B4 Fe4 La2 Rh1 in Fmmm, No. 69
functional: MACE-MPA-0 (machine-learned potential)
bulk modulus: 150 GPa

Ce1 In5 Re1 in P4/mmm, No. 123
functional: MACE-MPA-0 (machine-learned potential)
atomic volume: 24.4 Å3/atom

Al3 O14 Sb1 Si2 Sr3 in P321, No. 150, biaxial ε∥ = -0.75%, (0001) plane
functional: GGA-PBEsol
ΔE vs. the undeformed cell: 0.930 meV/atom
avg. in-plane stress (+ = tension): -1.331 GPa

Eu1 In1 Zn1 in Imm2, No. 44, biaxial ε∥ = -0.8%, (001) plane
functional: HSE06 hybrid DFT
calculated Eg: 0.00 eV